First-principles data

HSE06 on r²SCAN geometries run on elemental silicon (Si) in Fd-3m, K interstitial at the Lomer dislocation, Burgers vector 1/2⟨110⟩, line along ⟨110⟩, glide plane (001), core structure: 5/7 ring, one defect per 15.4 Å of line (remark: the same calculation in r2SCAN missed its lab check; the crystal between the cell's cores is strongly sheared) finished: segregation energy to the dislocation with EF at VBM + 0.23 eV, sign chosen so that positive means attraction = 3.51 eV, segregation energy to the dislocation with EF at VBM + 0.93 eV, sign chosen so that positive means attraction = 3.40 eV